Computed values

rev-vdW-DF2 predicts that the band of the symmetric Sn-C stretch of CH3 bonded to Sn (one mode per cell) at the reacting site before the step O-SnMe3* + H2O → O-SnMe2(OH)* + CH4 (earlier: SnMe4 binds at O-H and loses Me as CH4) on a-InGaZnO4 terminated by OH at an areal density of 6.9 nm⁻² (1.2 nm² cell) (remark: one small patch, and a learned potential made the glass) has a mean length of the stretching bonds of 2.156 Å. GGA-PBEsol gives the band of the Si-H stretch of SiH bonded to three Si (2 modes per cell) at the reacting site after the step SiH2Cl2(g) → SiH2Cl* + Cl* (at two bonded surface atoms (bare Si and bare Ge)) on otherwise hydrogen-terminated Si(110) surface (1.3 nm² cell) (remark: the product may have lower forms) a mean length of the stretching bonds of 1.504 Å. GGA-PBEsol gives the band of the antisymmetric W-C stretch of C bonded to O and W (one mode per cell) at the reacting site before the step W(CO)5* → W(CO)4* + CO* (earlier: W(CO)6 dissociates at its bond to CO) on bare Ru(0001) (1.0 nm² cell) a mean length of the stretching bonds of 2.024 Å. r²SCAN+rVV10 gives the band of the antisymmetric Si-C stretch of CH3 bonded to Si (mixed with the rock of CH3 bonded to Si; one mode per cell) at the reacting site after the step SiMe3(NMe2) → SiMe3* + NMe2* on bare Ag(111) (1.2 nm² cell) (remark: the product may have lower forms) a mean length of the stretching bonds of 1.893 Å, a Cartesian force constant between the bond's two atoms (along the bond) of 12.6 eV/Å² and a share of the named motion in the band of 69 %. GGA-PBEsol gives the band of the antisymmetric Hf-N stretch of N bonded to two C and Hf (mixed with the N-C stretch of CH2 bonded to C and N; one mode per cell) at the reacting site after the step Ge-H* + Hf(NEtMe)4 → Ge-Hf(NEtMe)3* + HNEtMe on H-saturated Ge(100)-2×1 (two H per dimer, one on each Ge) (1.3 nm² cell) (remark: the product may have lower forms) a mean length of the stretching bonds of 2.004 Å. r²SCAN+rVV10 gives the band of the symmetric N-H stretch of NH2 bonded to Hf (the lower in wavenumber of 2 such; one mode per cell) at the reacting site before the step N-HfCl(NH2)2* + NH3 → N-Hf(NH2)3* + HCl (earlier: HfCl4 binds at N-H and loses Cl as HCl, then NH3 replaces the grafted group's Cl with NH2, releasing HCl (twice)) on β-Si3N4(0001) with NH2 and NH coverages of 6.0 and 6.0 nm⁻² (1.5 nm² cell) a mean length of the stretching bonds of 1.019 Å and a Cartesian force constant between the bond's two atoms (along the bond) of 39.6 eV/Å². GGA-PBEsol gives the band of the Hf-Cl stretch of Cl bonded to Hf (the higher in wavenumber of 2 such; one mode per cell) at the reacting site after the step Si-O-H* + HfCl4 → Si-O-HfCl3* + HCl (earlier: SiCl4 binds at O-H and loses Cl as HCl, then H2O replaces the grafted group's Cl with OH, releasing HCl (three times)) on SiO2(101) (α-cristobalite, 4.9 single silanols/nm²) (1.6 nm² cell) (remark: the product may have lower forms) a mean length of the stretching bonds of 2.321 Å. r²SCAN+rVV10 predicts that the band of the O-H stretch of hydrogen-bonded OH bonded to two Al (the lower in wavenumber of 2 such; one mode per cell) at the reacting site after the step O-H* + HfCl4 → O-HfCl3* + HCl on amorphous Al2O3 with 7.2 OH per nm² (1.1 nm² cell) (remark: one small patch, and a learned potential made the glass; other bonds also changed, which the equation doesn't show; the product may have lower forms) has a mean length of the stretching bonds of 1.006 Å, a Cartesian force constant between the bond's two atoms (along the bond) of 31.0 eV/Å² and a hydrogen-bond length from H to O of 1.69 Å. r²SCAN+rVV10 predicts that the band of the symmetric B-F stretch of F bonded to B (one mode per cell) at the reacting site before the step F* + BF2* → BF3 (earlier: BF3 dissociates at its bond to F) on clean Ir(111) (1.0 nm² cell) has a mean length of the stretching bonds of 1.324 Å and a Cartesian force constant between the bond's two atoms (along the bond) of 32.4 eV/Å². rev-vdW-DF2 predicts that the band of the symmetric Si-C stretch of CH3 bonded to Si (one mode per cell) at the reacting site after the step O-H* + SiMe3(NMe2) → O-SiMe3* + HNMe2 on TiN(111) with a full layer of O on the sites of the next N layer and H on one O in three (0.9 nm² cell) (remark: an idealized termination; the product may have lower forms) has a mean length of the stretching bonds of 1.873 Å. r²SCAN+rVV10 gives the band of the antisymmetric Hf-O stretch of OH bonded to two Hf (mixed with the symmetric Hf-O stretch of OH bonded to two Hf; Hf-O stretch of OH bonded to two Hf; 2 modes per cell) at the reacting site after the step O-H* + O-HfCl3* → (O)2HfCl2* + HCl (earlier: HfCl4 binds at O-H and loses Cl as HCl; one surface proton had also moved) on hydroxylated m-HfO2(001) with 7.6 bridging OH/nm² (1.1 nm² cell) (remark: the product may have lower forms) a mean length of the stretching bonds of 2.137 Å and a Cartesian force constant between the bond's two atoms (along the bond) of 5.6 eV/Å². r²SCAN+rVV10 predicts that the band of the C-H stretch of CH3 bonded to two Mo and Pt (the 2nd highest in wavenumber of 3 such; one mode per cell) at the reacting site after the step Pt(MeCp)Me3 → Pt(MeCp)Me2* + Me* on clean Mo(110) (1.1 nm² cell) (remark: other bonds also changed, which the equation doesn't show; the product may have lower forms) has a mean length of the stretching bonds of 1.105 Å and a Cartesian force constant between the bond's two atoms (along the bond) of 27.3 eV/Å². rev-vdW-DF2 gives the band of the symmetric C-H stretch of CH3 bonded to Si (3 modes per cell) at the reacting site after the step O-H* + SiMe3(NMe2) → O-SiMe3* + HNMe2 on (0001)-oriented hexagonal La2O3 with a hydroxylated surface (OH coverage: 10.0 nm⁻²) (1.2 nm² cell) (remark: one of several forms of this termination; the product may have lower forms) a mean length of the stretching bonds of 1.105 Å. GGA-PBEsol gives the band of the Mo-Cl stretch of Cl bonded to Mo (one mode per cell) at the reacting site after the step MoO2Cl2 → MoO2Cl* + Cl* on clean InAs(110) (1.6 nm² cell) (remark: the product may have lower forms) a mean length of the stretching bonds of 2.232 Å. GGA-PBEsol predicts that the band of the Si-Si stretch of SiH bonded to two Cl and Si (mixed with the symmetric Si-Cl stretch of Cl bonded to Si; motion of the slab's own bonds; one mode per cell) at the reacting site after the step SiH2Cl2(g) → SiHCl2* + H* (at the two atoms of one dimer (bare Si and bare Si)) on 2×1 reconstruction of clean Si0.25Ge0.75(001) (2.5 nm² cell) (remark: the product may have lower forms) has a mean length of the stretching bonds of 2.326 Å. r²SCAN+rVV10 predicts that the band of the symmetric C-H stretch of CH3 bonded to Si (3 modes per cell) at the reacting site after the step SiMe3(NMe2) → SiMe3* + NMe2* on clean GaAs(110) (1.4 nm² cell) (remark: the product may have lower forms) has a mean length of the stretching bonds of 1.095 Å and a Cartesian force constant between the bond's two atoms (along the bond) of 29.8 eV/Å². GGA-PBEsol gives the band of the antisymmetric Si-C stretch of CH3 bonded to Si (mixed with the rock of CH3 bonded to Si; one mode per cell) at the reacting site after the step O-H* + SiMe3(NMe2) → O-SiMe3* + HNMe2 on hydroxylated m-ZrO2(001) with 7.5 bridging OH/nm² (1.1 nm² cell) (remark: the product may have lower forms) a mean length of the stretching bonds of 1.871 Å. r²SCAN+rVV10 gives the band of the antisymmetric Ru-C stretch of CH bonded to two C and Ru (mixed with the skeletal bend at CH bonded to two C and Ru; 2 modes per cell) at the reacting site after the step RuCp2 → Ru(C5H5)* + C5H5* on bare Rh(111) (1.0 nm² cell) (remark: the product may have lower forms) a mean length of the stretching bonds of 2.236 Å, a Cartesian force constant between the bond's two atoms (along the bond) of 4.2 eV/Å² and a share of the named motion in the band of 67 %.